Calculated properties

[AM05] HfIrCuIn in F-43m: ΔEf = -0.43 eV/atom